DFT results

1. Cs₂TiClBr₅ (100) surface (I4mm, tetragonal), 3.7 Å film: PET-OMat-S+D3(BJ) (machine-learned potential) E_surf 0.18 J/m²
2. intermetallic Y₂Pd₂Ga (100) surface (P4/mbm, tetragonal), 11.2 Å film: PET-OMAD-S (machine-learned potential) E_surf 1.30 J/m²
3. Cd3Se2Te (Fdd2), (010) surface, 6.6 Å film: bond-order (force field) E_surf 0.66 J/m²
4. Sr2Pt3Zn6 (P-62m), (10-10) surface, 13.3 Å film: PET-OMat-S (machine-learned potential) E_surf 0.74 J/m²